DFT results

Calculations on barium iridium oxide (Ba4IrO6) (space group R-3c) with HSE06 hybrid DFT yield a computed electronic band gap of 1.53 eV.
With DD-RSH-CAM with spin-orbit coupling, we obtain for Bi2Ge3O9 (space group P63/m) a computed electronic band gap of 5.76 eV.
With HSE06 hybrid DFT, we obtain for cesium tin selenide (Cs2SnSe3) (space group C2/m) a computed electronic band gap of 2.78 eV.
With HSE06 hybrid DFT, we obtain for Ba7 O72 Te1 Ti32 (space group Amm2) a computed electronic band gap of 2.48 eV.
Calculations on ZnSO4·H2O (space group C2/c) with r2SCAN meta-GGA yield a computed electronic band gap of 5.25 eV.
With HSE06 hybrid DFT, we obtain for Al2O2(TeO3) (space group P-1) a computed electronic band gap of 4.09 eV.
Calculations on Al2 Ga1 Ge1 Ir4 Na1 (space group P4/nmm) with HSE06 hybrid DFT yield a computed electronic band gap of 0.00 eV.
With HSE06 hybrid DFT, we obtain for Mn1 N32 Si14 Tc1 (space group P-1) a computed electronic band gap of 2.53 eV.
With r2SCAN meta-GGA, we obtain for vanadium ruthenium telluride (V2Ru3Te) (space group I4/mmm) a computed electronic band gap of 0.00 eV.
With DD-r2SCANH with spin-orbit coupling, we obtain for As1 Ga1 Te1 Zn1 (space group Pmn21) a computed electronic band gap of 1.41 eV.
With r2SCAN meta-GGA, we obtain for lithium tantalum oxide (LiTa3O8) (space group C2/c) a computed electronic band gap of 3.93 eV.
With HSE06 hybrid DFT, we obtain for LiGdAg3Ir3(SO4)8 (space group C2) a computed electronic band gap of 3.61 eV.
Calculations on bismuth magnesium vanadium oxide (BiMg2VO6) (space group Pnma) with HSE06 hybrid DFT yield a computed electronic band gap of 4.61 eV.
Calculations on As2 Ge3 Te6 (space group R3m) with HSE06 hybrid DFT (remark: without spin-orbit coupling) yield a computed electronic band gap of 0.15 eV.
With r2SCAN+rVV10, we obtain for RhTe (space group P63/mmc) a computed electronic band gap of 0.00 eV.
Calculations on Al1 Ge1 O6 Ta1 (space group Pbcn) with HSE06 hybrid DFT yield a computed electronic band gap of 4.71 eV.